First-principles data

| Compound | Symmetry | Case | Method | Remark | Result | experiment |
|---|---|---|---|---|---|---|
| PoTeSe4 | P2/m, monoclinic | +1.8% shear strain between [100] and [010] | DFT (LDA) | - | frequency of the lowest Γ-point optical mode (negative values denote imaginary frequencies) 20.04 cm-1 | - |
| Ba2CoSn | R3m, rhombohedral | - | hybrid DFT (HSE06) | - | frequency of the lowest Γ-point optical mode (negative values denote imaginary frequencies) 57.65 cm-1 | - |
| NiAs-type CrSe | - | - | DFT (r2SCAN) | not the ground state | frequency of the lowest Γ-point optical mode (negative values denote imaginary frequencies) 124.8 cm-1 | - |
| BiTaSe4 | I41/a, tetragonal | - | HISS+SOC | - | frequency of the lowest Γ-point optical mode (negative values denote imaginary frequencies) -36.73 cm-1 | - |
| alpha-B | R-3m, rhombohedral | +1.2% biaxial strain in the (0001) plane | r2SCAN+D4 | - | frequency of the lowest Γ-point optical mode (negative values denote imaginary frequencies) 487.5 cm-1; average ε∞ 8.994; polarization-averaged long-wavelength refractive index 2.999; linear birefringence (e-ray index minus o-ray index) -0.434 | unstrained B (beta-rhombohedral, R-3m): electronic permittivity = 8.4 (polycrystal, short-wavelength side of the 21 um absorption band); unstrained B (phase not stated): refractive index = 3.4 |
| Hg3Zn2S5 | R3m, rhombohedral | - | DFT (r2SCAN) | - | frequency of the lowest Γ-point optical mode (negative values denote imaginary frequencies) 16.81 cm-1; κL (⊥ c, 300 K) 0.878 W m⁻¹ K⁻¹ | - |
| Ta2NbRu | P4/mmm | - | DFT (r2SCAN) | - | frequency of the lowest Γ-point optical mode (negative values denote imaginary frequencies) 121.0 cm-1 | - |
| Al2PAs | R-3m, rhombohedral | +0.8% biaxial strain in the (0001) plane | DFT-PBEsol | - | frequency of the lowest Γ-point optical mode (negative values denote imaginary frequencies) 84.05 cm-1 | - |